First-principles data

| Formula | Symmetry | Functional | Remark | Formation energy [eV/atom] |
|---|---|---|---|---|
| CaMg5As4 | P-3m1 | DFT-PBEsol | - | -0.77 |
| CsRbTeF₆ | P3 | r²SCAN+rVV10 | doubtful: it includes the strain energy of another functional's geometry | -2.73 |
| ordered In₀.₂₅Al₀.₇₅P | P3m1 | SG4 | - | -0.39 |
| TlIn₃H₄S₄ | P1 | MACE-MPA-0+D3(BJ) (machine-learned potential) | doubtful: it relaxed to a cell whose proportions differ from the given one's by over 8% | -0.37 |